Relaxed structures from a DFT study of Ni on Ga's site at the As core of the perfect 60° dislocation in GaAs (F-43m)

They can include metastable forms and reference structures, such as a clean host or a free molecule. Learned potentials proposed many of the starting structures, and made any amorphous part.

The defect in the dipole's cell (As288Ga287Ni, net moment 1 μB), relaxed in r2SCAN:
576
Lattice="18.9511 -19.7375 -0.8986 22.6495 19.7375 0.508 0 0 16.0337" pbc="T T T"
As 24.819 -0.433 -0.23
As 16.032 -3.762 0.033
As 23.009 -3.708 0.007
Ga 18.283 -2.889 -0.033
Ga 25.315 -2.87 0.012
Ga 23.179 -6.171 0.138
As 20.647 -16.86 0.211
Ga 23.026 -16.024 0.207
As 23.19 -13.557 0.236
As 25.607 -10.271 0.229
Ga 20.928 -9.452 0.222
As 20.874 -6.992 0.161
As 27.958 -6.917 0.205
Ga 16.264 -6.198 0.219
As 30.336 -3.433 0.188
Ga 16.125 -16.039 0.272
As 16.278 -13.586 0.332
Ga 25.552 -12.761 0.251
Ga 18.581 -12.743 0.268
As 18.625 -10.288 0.269
Ga 27.953 -9.436 0.27
Ga 30.3 -5.99 0.272
Ga 11.651 -3.087 0.342
Ga 14.078 -9.514 0.404
As 14.031 -7.102 0.43
As 11.165 -0.701 0.358
As 11.786 -10.297 0.521
Ga 32.878 -2.737 0.496
Ga 9.477 -6.373 0.631
As 7.163 -7.053 0.734
As 40.431 -0.437 0.666
As 33.501 -0.316 0.74
Ga 35.913 0.445 0.696
As 9.463 -3.99 0.765
As 36.461 2.867 0.842
Ga 5.178 -2.855 0.882
Ga 8.153 0.338 1.038
Ga 1.203 0.441 1.048
Ga 32.138 3.968 1.012
Ga 34.445 7.038 0.969
As 5.725 -0.439 1.067
As 8.827 2.751 1.136
As 29.901 3.109 1.147
As 32.131 6.356 1.066
Ga 27.561 7.074 1.245
Ga 29.814 10.278 1.172
Ga 11.358 3.456 1.268
As 11.316 6.006 1.25
Ga 13.652 6.926 1.326
As 13.659 9.447 1.275
As 27.522 9.493 1.263
Ga 16.004 10.273 1.35
Ga 25.338 13.589 1.346
Ga 25.442 3.741 1.414
As 18.406 6.152 1.408
As 25.312 6.186 1.356
Ga 20.712 6.982 1.405
As 20.672 9.444 1.378
Ga 22.977 10.281 1.354
As 23.033 12.738 1.384
As 16.066 12.761 1.355
Ga 18.428 13.557 1.4
As 25.51 16.041 1.424
As 14.446 -0.543 1.538
As 16.251 2.835 1.462
As 23.206 2.859 1.504
Ga 18.553 3.686 1.491
As 18.625 16.021 1.461
Ga 21.002 16.863 1.47
As 21.353 -0.441 1.742
Ga 16.673 0.385 1.662
Ga 23.611 0.419 1.728
As 28.272 -0.357 1.773
As 19.49 -3.718 1.999
Ga 14.919 -2.938 2.049
Ga 21.771 -2.883 1.971
As 26.601 -3.655 2.06
Ga 28.946 -2.77 2.12
Ga 30.267 0.903 2.071
Ga 19.538 -16.023 2.223
Ga 22.039 -12.732 2.24
As 22.093 -10.267 2.228
Ga 24.422 -9.45 2.223
As 17.42 -7.014 2.225
As 24.388 -6.974 2.159
Ga 19.695 -6.171 2.155
Ga 26.715 -6.135 2.185
As 17.201 -16.885 2.263
As 19.71 -13.565 2.264
As 29.119 -10.315 2.293
Ga 17.484 -9.461 2.277
As 31.477 -6.885 2.307
Ga 15.186 -12.742 2.357
As 15.207 -10.312 2.393
Ga 12.873 -6.272 2.426
As 12.74 -3.861 2.373
Ga 10.642 -9.523 2.548
Ga 33.856 -6.121 2.455
As 34.017 -3.636 2.507
As 10.614 -7.125 2.61
Ga 36.455 -2.862 2.573
As 36.97 -0.431 2.689
Ga 39.353 0.419 2.678
Ga 6.078 -6.208 2.761
Ga 8.463 -3.094 2.807
Ga 32.57 0.731 2.79
As 6.161 -3.777 2.862
Ga 35.463 3.788 2.868
As 2.278 -0.416 3.045
As 33.171 3.085 2.985
As 35.541 6.209 2.952
As 9.059 -0.725 3.07
Ga 4.659 0.435 3.069
As 5.207 2.864 3.105
Ga 7.654 3.624 3.135
Ga 30.997 7.115 3.094
Ga 28.759 3.904 3.169
As 7.76 6.116 3.159
As 28.718 6.311 3.232
Ga 10.139 6.893 3.233
As 30.966 9.515 3.153
As 12.668 2.707 3.308
Ga 12.489 10.322 3.258
Ga 26.396 10.306 3.284
As 26.429 12.741 3.334
Ga 13.149 0.235 3.423
As 26.595 2.914 3.424
Ga 14.988 3.638 3.423
As 14.879 6.125 3.354
As 21.883 6.16 3.414
Ga 17.207 6.968 3.398
Ga 24.161 7.007 3.364
As 17.182 9.445 3.363
As 24.115 9.456 3.352
Ga 19.512 10.264 3.383
As 19.576 12.73 3.401
Ga 21.906 13.564 3.398
Ga 24.44 16.889 3.445
As 19.763 2.859 3.52
Ga 22.037 3.704 3.493
As 22.104 16.021 3.464
As 17.896 -0.446 3.713
Ga 20.155 0.411 3.709
Ga 27.039 0.497 3.723
As 24.817 -0.432 3.776
As 23.002 -3.707 4.008
Ga 18.328 -2.882 3.993
Ga 25.311 -2.869 4.016
Ga 23.178 -6.17 4.146
As 16.093 -3.756 4.073
As 20.647 -16.861 4.218
Ga 23.025 -16.024 4.212
As 23.19 -13.557 4.242
As 25.607 -10.27 4.236
Ga 20.927 -9.451 4.23
As 20.872 -6.99 4.168
As 27.958 -6.918 4.213
Ga 16.267 -6.196 4.229
As 30.336 -3.433 4.197
Ga 16.125 -16.04 4.284
As 16.279 -13.587 4.347
Ga 25.553 -12.76 4.256
Ga 18.581 -12.741 4.276
As 18.624 -10.285 4.277
Ga 27.954 -9.437 4.278
Ga 30.3 -5.99 4.28
Ga 14.071 -9.481 4.404
As 14.013 -7.059 4.414
Ga 11.646 -3.025 4.414
As 11.142 -0.649 4.381
As 11.786 -10.286 4.532
Ga 32.878 -2.738 4.505
Ga 9.48 -6.369 4.643
As 7.166 -7.049 4.742
As 40.427 -0.439 4.672
As 33.503 -0.318 4.749
Ga 35.915 0.445 4.707
As 9.474 -3.986 4.768
Ga 5.178 -2.859 4.894
As 36.461 2.868 4.853
Ga 32.138 3.972 5.021
Ga 34.446 7.046 4.977
As 5.712 -0.441 5.077
Ga 8.137 0.331 5.052
Ga 1.197 0.441 5.052
As 8.823 2.746 5.142
As 32.132 6.36 5.075
As 29.902 3.113 5.156
Ga 29.818 10.281 5.18
Ga 11.357 3.452 5.273
As 11.316 6.004 5.258
Ga 13.652 6.926 5.334
Ga 27.563 7.076 5.254
As 13.659 9.447 5.283
As 27.525 9.496 5.272
Ga 25.444 3.744 5.423
As 18.406 6.154 5.417
As 25.315 6.189 5.365
Ga 20.712 6.983 5.414
As 20.672 9.444 5.388
Ga 16.004 10.273 5.358
Ga 22.977 10.281 5.364
As 23.032 12.737 5.394
As 16.066 12.761 5.364
Ga 18.428 13.557 5.408
Ga 25.337 13.588 5.356
As 25.51 16.039 5.435
As 14.444 -0.541 5.548
As 16.251 2.837 5.47
As 23.209 2.862 5.513
Ga 18.553 3.688 5.5
As 18.626 16.021 5.47
Ga 21.003 16.861 5.479
Ga 16.673 0.387 5.67
Ga 23.617 0.422 5.739
As 21.362 -0.439 5.754
As 28.271 -0.356 5.781
As 19.516 -3.716 6.021
Ga 21.79 -2.881 5.986
As 26.598 -3.655 6.066
Ga 14.93 -2.93 6.06
Ga 28.945 -2.769 6.127
Ga 30.268 0.905 6.072
Ga 19.54 -16.024 6.231
Ga 22.041 -12.733 6.248
As 22.094 -10.267 6.235
Ga 24.423 -9.45 6.23
As 17.421 -7.013 6.235
As 24.388 -6.974 6.166
Ga 19.698 -6.17 6.164
Ga 26.714 -6.134 6.192
As 17.205 -16.889 6.272
As 19.713 -13.565 6.271
As 29.119 -10.316 6.301
Ga 17.484 -9.459 6.286
As 31.477 -6.885 6.316
Ga 15.181 -12.726 6.362
As 15.199 -10.289 6.396
Ga 12.875 -6.256 6.435
As 12.749 -3.844 6.412
Ga 33.856 -6.122 6.464
As 34.016 -3.637 6.516
Ga 10.643 -9.511 6.56
As 10.617 -7.112 6.625
Ga 36.455 -2.863 6.581
As 36.973 -0.433 6.699
Ga 39.357 0.417 6.689
Ga 6.083 -6.207 6.772
Ga 8.479 -3.095 6.821
Ga 32.57 0.732 6.796
As 6.174 -3.776 6.872
Ga 35.463 3.793 6.877
As 33.171 3.088 6.994
As 35.54 6.216 6.961
As 9.064 -0.724 7.076
As 2.264 -0.416 7.051
Ga 4.636 0.437 7.07
As 5.202 2.864 7.111
Ga 7.647 3.63 7.134
Ga 30.999 7.12 7.103
Ga 28.761 3.908 7.179
As 7.758 6.119 7.165
As 28.72 6.314 7.24
Ga 10.138 6.891 7.24
As 30.969 9.521 7.162
As 12.668 2.706 7.315
Ga 12.488 10.32 7.267
Ga 26.399 10.307 7.293
As 26.433 12.743 7.343
Ga 13.158 0.236 7.444
As 26.597 2.916 7.433
Ga 14.987 3.64 7.431
As 14.879 6.125 7.362
As 21.884 6.162 7.423
Ga 17.207 6.968 7.407
Ga 24.163 7.009 7.373
As 17.181 9.445 7.372
As 24.117 9.457 7.361
Ga 19.511 10.264 7.392
As 19.576 12.73 7.41
Ga 21.906 13.563 7.408
As 19.764 2.86 7.529
Ga 22.038 3.705 7.502
As 22.106 16.021 7.474
Ga 24.444 16.886 7.457
As 17.899 -0.443 7.72
Ga 20.159 0.413 7.717
Ga 27.042 0.5 7.733
As 24.821 -0.431 7.787
As 23.011 -3.707 8.023
Ga 18.337 -2.877 8.005
Ga 25.317 -2.868 8.028
As 16.103 -3.752 8.079
As 20.648 -16.86 8.228
Ga 23.026 -16.024 8.221
As 25.607 -10.271 8.245
Ga 20.929 -9.452 8.237
As 20.875 -6.991 8.176
As 27.958 -6.918 8.221
Ga 16.267 -6.192 8.238
Ga 23.18 -6.17 8.154
As 30.335 -3.433 8.205
Ga 16.126 -16.039 8.287
As 16.28 -13.586 8.346
As 23.191 -13.557 8.251
Ga 25.553 -12.762 8.265
Ga 18.583 -12.742 8.283
As 18.626 -10.287 8.283
Ga 27.953 -9.437 8.286
Ga 30.3 -5.99 8.288
Ga 14.068 -9.464 8.416
As 14.009 -7.037 8.43
As 11.142 -0.641 8.398
As 11.786 -10.276 8.543
Ga 11.685 -3.014 8.477
Ga 32.877 -2.737 8.512
Ga 9.488 -6.351 8.665
As 40.432 -0.44 8.685
Ga 35.915 0.445 8.713
As 7.175 -7.043 8.752
As 9.496 -3.966 8.791
As 33.502 -0.316 8.756
Ga 5.197 -2.864 8.909
As 36.463 2.868 8.858
Ga 8.094 0.345 9.018
Ga 32.139 3.976 9.031
Ga 34.446 7.054 8.987
As 5.689 -0.437 9.074
Ga 1.203 0.441 9.067
As 8.808 2.748 9.142
As 32.134 6.365 9.085
As 29.903 3.116 9.166
Ga 29.823 10.287 9.189
Ga 11.34 3.444 9.271
As 11.312 5.999 9.266
Ga 13.649 6.921 9.342
Ga 27.565 7.08 9.262
As 13.657 9.444 9.292
As 27.529 9.5 9.281
Ga 25.445 3.746 9.431
As 18.406 6.155 9.425
As 25.316 6.191 9.373
Ga 20.713 6.984 9.422
As 20.673 9.445 9.396
Ga 16.002 10.27 9.367
Ga 22.979 10.282 9.373
As 23.035 12.739 9.403
As 16.065 12.759 9.373
Ga 18.427 13.556 9.417
Ga 25.342 13.589 9.365
As 25.522 16.041 9.447
As 16.25 2.837 9.478
As 23.21 2.862 9.522
Ga 18.553 3.689 9.509
As 18.625 16.02 9.479
Ga 21.001 16.861 9.487
As 14.449 -0.531 9.564
Ga 16.681 0.388 9.677
Ga 23.617 0.423 9.747
As 21.361 -0.44 9.763
As 28.274 -0.354 9.79
As 19.515 -3.717 10.034
Ga 21.79 -2.881 9.998
As 26.601 -3.654 10.078
Ga 14.934 -2.93 10.061
Ga 28.947 -2.768 10.137
Ga 30.268 0.908 10.086
Ga 19.539 -16.023 10.24
As 22.094 -10.267 10.244
Ga 24.423 -9.45 10.239
As 17.424 -7.017 10.24
As 24.388 -6.974 10.175
Ga 19.699 -6.172 10.172
Ga 26.715 -6.134 10.201
As 17.203 -16.885 10.278
As 19.712 -13.565 10.28
Ga 22.041 -12.733 10.257
As 29.118 -10.316 10.309
Ga 17.487 -9.462 10.292
As 31.477 -6.885 10.324
Ga 15.185 -12.735 10.363
As 15.205 -10.303 10.391
Ga 12.883 -6.21 10.464
Ga 33.855 -6.121 10.472
As 12.749 -3.788 10.513
As 34.016 -3.636 10.523
Ga 10.648 -9.494 10.573
As 10.631 -7.092 10.645
Ga 36.454 -2.862 10.589
As 36.972 -0.432 10.706
Ga 39.356 0.419 10.696
Ga 6.083 -6.215 10.782
Ga 32.571 0.732 10.805
As 6.19 -3.791 10.891
Ga 8.503 -3.097 10.859
Ga 35.464 3.789 10.882
As 33.173 3.086 11.001
As 35.542 6.211 10.965
As 8.947 -0.689 11.062
As 2.278 -0.415 11.065
Ga 4.658 0.439 11.092
As 5.205 2.867 11.123
Ga 7.649 3.625 11.146
Ga 31.001 7.127 11.113
Ga 28.761 3.912 11.187
As 7.758 6.116 11.175
As 28.723 6.32 11.249
Ga 10.137 6.892 11.247
As 30.976 9.531 11.172
As 12.639 2.711 11.336
Ga 12.488 10.32 11.275
Ga 26.399 10.306 11.302
Ga 13.136 0.265 11.447
As 26.598 2.919 11.441
Ga 14.983 3.624 11.443
As 14.872 6.114 11.371
As 21.883 6.16 11.431
Ga 17.203 6.96 11.416
Ga 24.162 7.008 11.382
As 17.179 9.44 11.38
As 24.117 9.456 11.369
Ga 19.509 10.261 11.4
As 19.575 12.727 11.418
As 26.433 12.74 11.353
Ga 21.905 13.563 11.416
As 19.763 2.857 11.537
Ga 22.037 3.704 11.51
As 22.104 16.021 11.481
Ga 24.441 16.888 11.461
As 17.896 -0.449 11.729
Ga 20.154 0.41 11.727
Ga 27.041 0.501 11.742
As 24.821 -0.43 11.795
As 23.01 -3.707 12.034
Ga 18.329 -2.884 12.018
Ga 25.316 -2.868 12.037
As 11.137 -0.993 12.02
As 16.097 -3.765 12.086
As 20.648 -16.86 12.237
Ga 23.026 -16.023 12.232
Ga 20.928 -9.452 12.246
As 20.874 -6.992 12.185
As 27.958 -6.918 12.23
Ga 16.27 -6.204 12.246
Ga 23.18 -6.17 12.164
As 30.336 -3.433 12.214
Ga 16.126 -16.038 12.296
As 23.19 -13.557 12.261
Ga 25.553 -12.762 12.275
Ga 18.582 -12.742 12.292
As 18.625 -10.287 12.292
As 25.607 -10.271 12.254
Ga 27.953 -9.437 12.294
Ga 30.3 -5.99 12.297
As 16.278 -13.585 12.355
Ga 14.077 -9.497 12.41
As 14.023 -7.083 12.421
As 11.788 -10.291 12.546
Ni 11.725 -3.074 12.455
Ga 32.878 -2.737 12.521
Ga 9.523 -6.284 12.681
As 40.431 -0.438 12.692
Ga 35.916 0.445 12.721
As 7.204 -7.009 12.764
As 9.615 -3.884 12.838
As 33.503 -0.317 12.764
Ga 5.183 -2.861 12.904
As 36.463 2.868 12.867
Ga 32.138 3.97 13.036
Ga 34.446 7.042 12.991
As 5.725 -0.438 13.097
Ga 1.203 0.441 13.074
Ga 8.147 0.352 13.098
As 32.133 6.358 13.091
As 8.821 2.76 13.163
As 29.902 3.111 13.172
Ga 29.839 10.311 13.199
Ga 11.35 3.469 13.309
As 11.312 6.012 13.278
Ga 27.571 7.09 13.271
As 13.658 9.446 13.3
As 27.542 9.514 13.289
Ga 25.446 3.749 13.439
As 18.402 6.146 13.433
As 25.321 6.196 13.381
Ga 13.653 6.924 13.353
Ga 20.709 6.979 13.43
As 20.67 9.441 13.404
Ga 16.003 10.272 13.375
Ga 22.976 10.28 13.38
As 23.033 12.737 13.41
As 16.066 12.76 13.381
Ga 18.427 13.557 13.425
Ga 25.338 13.59 13.371
As 25.512 16.043 13.449
As 14.407 -0.56 13.547
As 16.243 2.82 13.487
As 23.211 2.864 13.53
Ga 18.547 3.678 13.515
As 18.625 16.021 13.486
Ga 21.001 16.863 13.494
Ga 16.645 0.364 13.675
As 21.361 -0.44 13.771
As 28.272 -0.356 13.798
Ga 23.617 0.424 13.756
As 19.511 -3.719 14.043
Ga 14.817 -2.976 14.014
Ga 21.787 -2.881 14.008
As 26.601 -3.655 14.086
Ga 28.946 -2.77 14.146
Ga 30.268 0.903 14.091
Ga 19.539 -16.023 14.249
Ga 24.423 -9.451 14.248
As 24.388 -6.975 14.184
Ga 19.698 -6.173 14.182
Ga 26.715 -6.135 14.21
As 17.203 -16.885 14.287
As 19.711 -13.565 14.289
Ga 22.04 -12.733 14.266
As 22.093 -10.267 14.253
As 29.118 -10.313 14.319
Ga 17.485 -9.464 14.303
As 17.423 -7.018 14.252
As 31.477 -6.885 14.332
As 12.65 -3.994 14.323
Ga 15.185 -12.736 14.375
As 15.204 -10.305 14.405
Ga 12.9 -6.36 14.474
Ga 33.856 -6.121 14.48
As 34.017 -3.636 14.532
Ga 10.633 -9.538 14.574
As 10.616 -7.147 14.641
Ga 36.455 -2.862 14.597
As 36.972 -0.432 14.715
Ga 39.356 0.419 14.705
Ga 6.082 -6.206 14.787
Ga 8.465 -3.092 14.835
Ga 32.57 0.731 14.812
As 6.164 -3.776 14.886
Ga 35.464 3.788 14.891
As 33.172 3.085 15.009
As 35.541 6.21 14.974
As 9.077 -0.728 15.096
As 2.278 -0.415 15.071
Ga 4.658 0.436 15.1
As 5.207 2.866 15.132
Ga 30.993 7.109 15.118
Ga 7.651 3.63 15.166
Ga 28.758 3.902 15.194
As 7.758 6.12 15.186
As 30.961 9.508 15.18
As 12.665 2.701 15.338
As 28.715 6.308 15.257
Ga 10.137 6.897 15.262
Ga 12.489 10.321 15.284
Ga 26.399 10.308 15.307
As 26.595 2.913 15.449
Ga 14.986 3.634 15.449
As 14.878 6.121 15.38
As 21.882 6.158 15.439
Ga 17.206 6.965 15.423
Ga 24.161 7.007 15.389
As 17.181 9.443 15.388
As 24.117 9.456 15.376
Ga 19.511 10.263 15.408
As 19.575 12.729 15.426
As 26.433 12.743 15.358
Ga 21.905 13.564 15.424
Ga 13.153 0.228 15.453
As 19.76 2.853 15.545
Ga 22.034 3.701 15.518
As 22.103 16.022 15.489
Ga 24.439 16.889 15.469
As 17.879 -0.45 15.729
Ga 20.144 0.404 15.729
Ga 27.04 0.497 15.75
